First-principles data

compound & space group & case & method & result \\
\hline
tetragonal BaMgPF(100) surface & P4/nmm & 8.6 Å thick film & HISS+SOC & electron affinity (EA) 2.04 eV \\
RuB2 & Pmmn & (110) surface, 9.7 Å film & DFT (LDA) & vacuum work function 5.54 eV \\